Calculations on Sn2ZrS3Se3 (space group P3m1) (at 2 GPa) with optB88-vdW yield a V/N of 23.8 Å³ per atom.